Computed values

[r2SCAN ΔSCF on r2SCAN+rVV10 geometries] bare, unpassivated NiSi(010) (space group No. 62, Pnma setting, b shortest), surface Ni atom (bonded to 4 Si, and to S of the adsorbate; 0.2 Å above the adsorbate-free surface's top heavy atom) beside reacted SF4 (split into F2S (on Ni) and 2 × F (on Si)), surface concentration Γ = 0.89 nm⁻² (remark: its lab check passed, but had no case like this; the thin slab distorts; the surface is metastable, as it has a lower form; its calibration, in a metal, may not carry over; other products may be lower): binding energy of the Ni 2p3/2 photoemission line (zero at the Fermi level, calibrated using one measured line) = 853.55 eV
[PBEsol ΔSCF on r2SCAN+rVV10 geometries] bare Ni(111) surface, surface Ni atom (bonded to H and 9 Ni; level with the adsorbate-free surface's top heavy atom; one of 2 alike) beside the adsorbed product of the step N2H4 → NHNH2* + H* (N2H4 dissociates at a bond to H), surface concentration Γ = 1.20 nm⁻² (remark: its calibration, in a metal, may not carry over; the product may have lower forms; about the mean of a spin-split line): binding energy of the Ni 2p3/2 photoemission line (zero at the Fermi level, calibrated using one measured line) = 851.90 eV